{"compound": "2H-SnS2", "space_group": "P-3m1", "system": "at 4.5 GPa", "method": "GW (G0W0@PBE)", "calculated Eg [eV]": 1.6, "measured": "SnS2 (berndtite, P-3m1) at ambient pressure: band gap 2.1 eV"}
{"compound": "Al2BiLaO6", "space_group": "R32, no. 155", "method": "DFT-LDA", "calculated Eg [eV]": 2.5}
{"compound": "ordered Zr0.5Ti0.5N", "space_group": "R-3m, no. 166", "system": "biaxially strained by +1% in the (0001) plane", "method": "GGA-PBE", "calculated Eg [eV]": 0.0}
{"compound": "cubic lead zirconate", "space_group": "Pm-3m, no. 221", "method": "r²SCAN", "calculated Eg [eV]": 2.9}
{"compound": "magnesium orthosilicate (Mg2SiO4)", "space_group": "P-3m1, no. 164", "system": "(10-10) plane strained biaxially by +3%, remaining dimensions unchanged", "method": "HSE06+D3(BJ)", "calculated Eg [eV]": 6.1, "measured": "unstrained Mg2SiO4 (forsterite, Pnma): band gap 7.8 eV"}
{"compound": "ordered Mg0.5Cd0.5S0.5Se0.5", "space_group": "P3m1, no. 156", "system": "biaxially strained by -1.6% in the (10-10) plane", "method": "PW91", "calculated Eg [eV]": 1.3}
{"compound": "Rb3NbO8", "space_group": "I-42m", "system": "-1.5% biaxial strain in the (100) plane", "method": "GGA-PBE", "calculated Eg [eV]": 2.8}
{"compound": "cubic sodium tantalate", "system": "uniaxial strain ε = -3% along [001]", "method": "GW (G0W0@PBE)", "calculated Eg [eV]": 3.4, "measured": "unstrained NaTaO3 (perovskite): band gap 4.0 eV (approximate value)"}
{"compound": "ordered Cs0.5Li0.5TaO3", "space_group": "P4/mmm, no. 123", "method": "GGA-PBE", "calculated Eg [eV]": 2.1}
{"compound": "phosphorus pentafluoride (PF5)", "space_group": "P6_3/mmc, no. 194", "method": "DFT-LDA", "calculated Eg [eV]": 7.3}
{"compound": "GeSSe", "space_group": "P3m1, no. 156", "method": "GGA-PBEsol", "calculated Eg [eV]": 0.0}
{"compound": "As3Ga6PSb2", "space_group": "Pmm2, no. 25", "system": "in the unit cell of In6PAs3Sb2", "method": "GGA-PBE", "calculated Eg [eV]": 0.0}